First-principles data

MoO2Cl2 adsorbed on the bare a-HfO2 surface (a = amorphous), undissociated, 0.84 molecules/nm² by r²SCAN+rVV10 (remark: one small patch, and a learned potential made the glass) → deformation energy of the surface 1.81 eV, adsorbate strain energy (distortion/interaction analysis) 2.44 eV, interaction energy of the strained adsorbate and surface in the distortion/interaction analysis -7.33 eV, nonlocal dispersion component of E_ads -0.44 eV, ΔE_ZPE on adsorption 0.04 eV, highest-frequency harmonic mode of the adsorbate 1039 cm-1